When tetragonal MoIr intermetallic (#123) is calculated with r²SCAN, the shear elastic modulus is 195 GPa and the E-modulus is 489 GPa. When WNiP8 (P-31c) is calculated with r²SCAN, the shear elastic modulus is 116 GPa and the E-modulus is 278 GPa.